AuClO2Sr2 (No. 166) | PET-OMAD-S (machine-learned potential) | lowest optical phonon at the zone centre (negative if imaginary): 52.22 cm⁻¹ | mean lattice thermal conductivity at 300 K: 2.778 W/(m K) | lattice thermal conductivity across the c axis at 300 K: 3.122 W/(m K) | lattice thermal conductivity along the c axis at 300 K: 2.090 W/(m K) | mean lattice thermal conductivity at 300 K with a single isotope of each element: 2.799 W/(m K)